DFT results

At the DFT-PBEsol level, NbBa₂O₄ (#139) shows a mass density of 6.52 g/cm³ and a DOS at the Fermi level of 0.37 per eV per atom. According to r2SCAN, from the optical spectrum, PbCa (#221) has a plasma frequency of the Drude term of 7.26 eV.